Calculated properties

formula & space group & system & method & remark & result \\
\hline
Ti$_2$MnIr$_2$CoAl$_2$ & P$\bar{4}$m2 & - & SOGGA & - & density of states N(E) averaged over approximately E$_F$ ± 0.4 eV 0.602 states/eV per atom; max. atomic spin moment m$_s$ 0.001 Bohr magnetons \\
Hf$_2$NbTe$_6$ & - & neutral Te monovacancy (next to 3 Hf) in a sheet, 27 atoms per supercell & HSE06 & - & density of states N(E) averaged over approximately E$_F$ ± 0.4 eV 0.225 states/eV per atom \\
ThPtAl & P31m & neutral Th monovacancy, 54 atoms per supercell & HSE12s & - & density of states N(E) averaged over approximately E$_F$ ± 0.4 eV 0.426 states/eV per atom \\
rock-salt TaC & Fm-3m & Rh substituting for Ta, 1 in 16 & vdW-DF2 & - & density of states N(E) averaged over approximately E$_F$ ± 0.4 eV 0.400 states/eV per atom \\
PtCoO$_2$ & R$\bar{3}$m & - & HSE06 & - & density of states N(E) averaged over approximately E$_F$ ± 0.4 eV 0.091 states/eV per atom \\
Y$_2$Ir$_3$Ga & R$\bar{3}$m & neutral Ga antisite on the Ir site, 24 atoms per supercell & r2SCAN & doubtful: the average over energy may be far from the value at the Fermi level itself, and can even change the other way & density of states N(E) averaged over approximately E$_F$ ± 0.4 eV 0.527 states/eV per atom \\
Sc$_2$C & P$\bar{3}$m1 & - & TM & - & density of states N(E) averaged over approximately E$_F$ ± 0.4 eV 0.782 states/eV per atom \\
FeCoAs & P31m & Mn substituting for Co, 1 in 9 & EV93 & - & density of states N(E) averaged over approximately E$_F$ ± 0.4 eV 0.852 states/eV per atom; spin polarization ratio near the Fermi energy -47.08 %; net spin magnetic moment per cell 23.92 Bohr magnetons; max. atomic spin moment m$_s$ 2.610 Bohr magnetons \\
Ti$_3$InO & Cmcm & - & r2SCAN+D3(BJ)-ATM & - & density of states N(E) averaged over approximately E$_F$ ± 0.4 eV 0.592 states/eV per atom \\
Ca$_2$Au$_3$Bi & P6/mmm & Mg on the Ca site (next to 8 Au, 4 Bi and 2 Ca), Mg doping level: 12.5% & mBEEF & doubtful & density of states N(E) averaged over approximately E$_F$ ± 0.4 eV 0.337 states/eV per atom \\
Mn$_4$InCo$_7$Si$_4$ & Fd$\bar{3}$m & dopants far apart & PBEsol & - & density of states N(E) averaged over approximately E$_F$ ± 0.4 eV 0.446 states/eV per atom; spin polarization ratio near the Fermi energy 10.53 %; net spin magnetic moment per cell 40 Bohr magnetons; max. atomic spin moment m$_s$ 3.081 Bohr magnetons \\
BaYCuNiO$_5$ & P4mm & neutral O self-interstitial, 36 atoms per supercell & N12 & - & density of states N(E) averaged over approximately E$_F$ ± 0.4 eV 0.352 states/eV per atom \\
PdBiSe & P213 & Ni substituting for Pd, 1 in 8 & HSE06 & - & density of states N(E) averaged over approximately E$_F$ ± 0.4 eV 0.343 states/eV per atom \\
Rh₂NiInB & P2/m & - & HSE06 & - & density of states N(E) averaged over approximately E$_F$ ± 0.4 eV 0.156 states/eV per atom \\
Y$_2$ScGa$_2$ & P4/mbm & - & HSE06 & - & density of states N(E) averaged over approximately E$_F$ ± 0.4 eV 0.662 states/eV per atom \\
CoPt$_3$Ni$_3$ & Imm2 & - & r2SCAN & - & density of states N(E) averaged over approximately E$_F$ ± 0.4 eV 0.979 states/eV per atom; spin polarization ratio near the Fermi energy -63.28 %; max. atomic spin moment m$_s$ 2.167 Bohr magnetons \\
Ta3Mo & Immm & neutral Ta vacancy (site 2 of 2), 36-atom cell & PBEsol & - & density of states N(E) averaged over approximately E$_F$ ± 0.4 eV 0.962 states/eV per atom \\
CrMnRh$_6$ & P$\bar{6}$m2 & neutral interstitial B, 24 atoms per supercell & HSE06 & - & density of states N(E) averaged over approximately E$_F$ ± 0.4 eV 0.762 states/eV per atom; spin polarization ratio near the Fermi energy 31.84 %; net spin magnetic moment per cell 18.44 Bohr magnetons; max. atomic spin moment m$_s$ 4.258 Bohr magnetons \\
La$_2$Zn$_2$In & P4/mbm & neutral In monovacancy, 30 atoms per supercell & HSE06 & - & density of states N(E) averaged over approximately E$_F$ ± 0.4 eV 0.673 states/eV per atom \\
BaSrPdAl & R3m & neutral Pd vacancy, 28-atom cell & HSE06 & - & density of states N(E) averaged over approximately E$_F$ ± 0.4 eV 0.773 states/eV per atom \\
ZrIr2Zn & Fm-3m & Ru substituting for Ir, 1 in 16 & r2SCAN & - & density of states N(E) averaged over approximately E$_F$ ± 0.4 eV 0.171 states/eV per atom \\
Au$_2$Sn$_3$ & P6$_3$/mmc & neutral Au monovacancy, 40 atoms per supercell & HSE06 & - & density of states N(E) averaged over approximately E$_F$ ± 0.4 eV 0.365 states/eV per atom \\
Fe$_7$InN$_2$ & Fm$\bar{3}$m & - & PBEsol & - & density of states N(E) averaged over approximately E$_F$ ± 0.4 eV 1.164 states/eV per atom; spin polarization ratio near the Fermi energy -29.15 %; max. atomic spin moment m$_s$ 3.010 Bohr magnetons \\
ZrTi$_3$Pt$_4$Si$_4$ & Pm & neutral Zr antisite on the Pt site (site 2 of 4), 24 atoms per supercell & HSE06 & - & density of states N(E) averaged over approximately E$_F$ ± 0.4 eV 0.329 states/eV per atom \\
La$_2$Ni$_4$SbAs$_3$ & P$\bar{4}$m2 & Si on the Sb site, 1 in every 4 substituted & PBEsol & - & density of states N(E) averaged over approximately E$_F$ ± 0.4 eV 0.537 states/eV per atom \\
MnFe$_2$Al & Fm$\bar{3}$m & - & r2SCAN-L & not the ground state & density of states N(E) averaged over approximately E$_F$ ± 0.4 eV 1.233 states/eV per atom; spin polarization ratio near the Fermi energy -19.84 %; max. atomic spin moment m$_s$ 2.279 Bohr magnetons \\
Nb$_2$O$_3$ & C2/c & Ta on the Nb site, Ta doping level: 25% & AM05 & - & density of states N(E) averaged over approximately E$_F$ ± 0.4 eV 0.259 states/eV per atom \\
Ta$_3$Ni & Pm$\bar{3}$n & - & SOGGA & - & density of states N(E) averaged over approximately E$_F$ ± 0.4 eV 0.984 states/eV per atom \\
Ca$_3$Mg$_2$Au$_3$ & P6$_3$/mcm & neutral Mg antisite on the Ca site, 32 atoms per supercell & r2SCAN & - & density of states N(E) averaged over approximately E$_F$ ± 0.4 eV 0.499 states/eV per atom \\
Cr$_4$InAlC$_2$ & P$\bar{6}$m2 & neutral Cr antisite on the In site, 32 atoms per supercell & rMS-RPBEl & doubtful & density of states N(E) averaged over approximately E$_F$ ± 0.4 eV 0.681 states/eV per atom; spin polarization ratio near the Fermi energy 11.40 %; net spin magnetic moment per cell 5.002 Bohr magnetons; max. atomic spin moment m$_s$ 3.323 Bohr magnetons \\
Hf$_2$Al & P6$_3$/mmc & - & LDA & - & density of states N(E) averaged over approximately E$_F$ ± 0.4 eV 0.851 states/eV per atom \\
Y$_4$Au$_3$Al & Pmm2 & Cd on the Au site (site 1 of 3), 1 in every 12 substituted & OFR2 & - & density of states N(E) averaged over approximately E$_F$ ± 0.4 eV 0.832 states/eV per atom \\